Calculated properties

1. melt-quenched amorphous InGaZnO4 (quench rate 3 K/ps), 24 Ga atoms, defect-free, melt-quenched sample 1: DFT-r2SCAN (remark: not checked against measurements; a learned potential made the glass) initial-state contribution to the gallium 1s binding-energy shift, averaged over the 15 atoms bonded to 4 O and referenced to the average of all gallium atoms -0.05 eV, initial-state contribution to the gallium 1s binding-energy shift, averaged over the 9 atoms bonded to 5 O and referenced to the average of all gallium atoms 0.08 eV
2. cubic InP (space group F-43m, No. 216), indium vacancy defect (VIn), M_tot = 1 μ_B at q = 0, M_tot = 2 μ_B at q = -1, metastable state at q = 0: DFT-r2SCAN (remark: the same atoms are lower as another defect; may be a broken-symmetry spin state; the spin is unsure) mass-weighted atomic displacement between the relaxed 0 and -1 charge states 3.80 amu^½ Å, largest single-atom relaxation between charge states 0 and -1 0.36 Å